DFT results

We ran r²SCAN on Cl substituting for Si at the metastable form of the coincidence interface of tetragonal MoSi2(110) with O-terminated α-quartz SiO2(0001) (energetically preferred site, 1.59 nm² of interface per solute atom, 9:7 surface cells matched at 19°, mismatch strain of 4.4% and 4% taken up by SiO₂) (remark: an idealized interface, with no sites tried inside the SiO2; the partner has distorted; the clean interface may be only metastable; the host has moments that may be an artifact) and found that its closest Cl-Si separation at the solute atom is 2.29 angstrom, its closest Cl-Mo separation at the solute atom is 2.49 angstrom, its closest Cl-O separation at the solute atom is 2.80 angstrom, its Bader charge on the Cl solute atom is -0.73 e and its atomic volume of the Cl solute (Voronoi) is 20.9 Å^3.
When the gas-phase reaction SiBr2(CH3)2 → SiBr2CH3 + CH3 is calculated with ωB97M(2)//PBE0-D3(BJ) (remark: not checked against measurements), the ΔH_rxn at 298 K is 389.6 kJ mol⁻¹.
We ran one-shot HSE06 on r2SCAN+rVV10 orbitals and geometries on a free-standing fluorite-type CeO₂ (Fm-3m) nanosheet with (110) faces and 8 cation layers (HF uptake: 4 per 42 Å² per face) (remark: not checked against measurements; sensitive to the arrangement of H; one-shot gaps come out too wide in this compound; the k-mesh can miss a band edge) and found that its average bulk-based EA of the two surfaces is 3.75 eV.
When a nearest-neighbor B_C–F_C pair in 4H-silicon carbide (space group P6₃mc) (4H polytype, charge +1, spin 1/2, on the quasi-cubic site of C and the quasi-cubic site of C, about C1 symmetry, nucleus: Si with 2 C at 1.83 to 1.84 Å and 1 B at 1.87 Å, 3.42 Å from the atom with the most spin) is calculated with r2SCAN on HSE06 geometries (remark: this charge is never the stable one; the isotropic part lacks core polarization), the ²⁹Si isotropic hyperfine coupling constant is -64.3 MHz and the anisotropic HF interaction constant b for ²⁹Si (defined by A∥ = a + 2b) is -18.9 MHz.